Computed values

| compound | symmetry | case | theory | remark | result |
|---|---|---|---|---|---|
| L12 Au₃Pt | Pm3̄m, no. 221 | - | DFT-PBEsol | - | volume 16.7 Å³ per atom |
| InAg₅AsO₆ | P312, no. 149 | - | MACE-MPA-0 (machine-learned potential) | - | volume 13.9 Å³ per atom |
| NaScN2I2 | P4/mbm | - | TPSS | - | density of states within about 0.4 eV of the Fermi level 0.359 states/eV per atom |
| β-NaFeO2-type ZnGeN₂ | - | (001)-plane biaxial strain: +1.5% | DFT-PBEsol | - | mean electron effective mass 0.17 electron masses |
| AlAgPtIr | P4mm, no. 99 | constrained to the CoPtAgAl lattice | DFT-PBE | - | density of states within about 0.2 eV of the Fermi level 0.535 states/eV per atom; mean Fermi velocity 5.169 10⁵ m/s; Drude plasma energy (mean over directions) 5.564 eV; Drude plasma energy (in the basal plane) 5.993 eV; Drude plasma energy (along c) 4.588 eV; resistivity times mean free path, ρλ (mean over directions) 9.913 10⁻¹⁶ Ω m² |
| Ru₃WN₄ | P3̄m1, no. 164 | constrained to the WMo₃N₄ lattice | DFT (LDA) | - | density of states within about 0.2 eV of the Fermi level 0.906 states/eV per atom |
| TaCu₃Se₂S₂ | Cmm2, no. 35 | (001)-plane biaxial strain: -1% | PET-MAD-S 1.6 (machine-learned potential) | - | energy relative to the unstrained cell 1.345 meV/atom; mean in-plane stress, positive in tension -0.986 GPa |
| Pb3HfZr2O9 | P3m1 | +3% biaxial strain in the (0001) plane, other dimensions held | DFT-PBEsol | - | energy relative to the unstrained cell 25.16 meV/atom; mean in-plane stress, positive in tension 9.144 GPa |
| FeMoPBi | P3m1, no. 156 | +2.25% shear deformation between [0001] and [11̄00] | DFT-PBEsol | - | net magnetic moment 0.34 μB per atom |
| MoW₃Se₄Te₄ | P3m1, no. 156 | (0001)-plane biaxial strain: -2% | HSE06@PBE | - | calculated band gap 0.93 eV |
| C | - | 2D form, in-plane ε_xx = ε_yy = +1.5% | DFT (LDA) | doubtful | work function 4.61 eV |
| rutile CoF₂ | - | (001)-plane biaxial strain: -2.4% | DFT-r2SCAN | - | strain normal to the (001) plane 2.240 % |